Computed values

## YNi4B [P6/mmm]
DFT (LDA) results
near-Fermi-level density of states (DOS, window half-width ≈ 0.4 eV): 0.549 states/eV per atom

## orthorhombic Ag2PdSn [Pmmn], (100) facet, 9.3 Å thick layer
DFT-PBE results
work function Φ: 4.6 eV

## orthorhombic LaZn2 [Imma], (110) facet, 3.9 Å thick layer
DFT-PBEsol results
mean nearest-neighbor separation: 2.711 Å
vertical distance between the film's topmost and bottommost nuclei: 2.933 Å
minimum nearest-neighbour distance: 2.578 Å

## monoclinic Ge4SSnTe4 [Cm], (010) facet, 6.3 Å thick layer
DFT (LDA) results
ionisation energy: 5.2 eV

## FeTeS [Pmn21], (010) surface, 19.4 Å film
DFT (r2SCAN) results
remark: doubtful
surface formation energy: 1.4 J/m2

## In2Ga2Se3Te [P3m1], Bi substituting for Te, 1 in 4
PBE+D4 results
remark: doubtful: it includes the strain energy of another functional's geometry
ΔE_sub: 1.0 eV

## HfMoN2 [P-6], Zr substituting for Hf (3-fold site), 11.1% Zr
DFT (r2SCAN) results
near-Fermi-level density of states (DOS, window half-width ≈ 0.4 eV): 0.187 states/eV per atom

## Zn6SeSTe4 [C2]
PET-MAD-S 1.6 (machine-learned potential) results
E_form: -0.7 eV per atom

## tetragonal CoNiSi2Zr [I-4m2]
MACE-MPA-0 (machine-learned potential) results
V/N: 14 Å³/atom

## TiSSe [P63mc], sheet, 2 layers
PBE+D3(BJ) results
computed bandgap energy: 0.0 eV

## Pb [Im-3m]
DFT-PBEsol results
near-Fermi-level density of states (DOS, window half-width ≈ 0.4 eV): 0.539 states/eV per atom

## LiFeP [P4/nmm]
DFT-PBEsol results
remark: doubtful: it includes the strain energy of another functional's geometry
E_form: -0.7 eV per atom

## MoTe4W, P dopant on a Te site (site 2 of 4) in a sheet, dopant: P, 12.5%
DFT-PBEsol results
remark: doubtful
near-Fermi-level density of states (DOS, window half-width ≈ 0.4 eV): 0.335 states/eV per atom

## triclinic GeN8Si4Sn [P1], Al dopant on a Si site (site 4 of 4), substituted fraction x = 1/8
RPBE results
net spin magnetic moment per cell: 0.999 μ_B
highest spin moment of any atom: 0.148 μ_B

## C15 MgZn2, Ag dopant on a Zn site, substituted fraction x = 1/16
r2SCAN+rVV10 results
remark: doubtful: it includes the strain energy of another functional's geometry
ΔE_sub: -0.1 eV

## quaternary Heusler CoFeSiV, neutral Co-on-vanadium antisite, calculated in a cell of 32 atoms
DFT-PBEsol results
near-Fermi-level density of states (DOS, window half-width ≈ 0.4 eV): 0.758 states/eV per atom
degree of spin polarisation around E_F: 37.82 %
net spin magnetic moment per cell: 15.77 μ_B
highest spin moment of any atom: 1.225 μ_B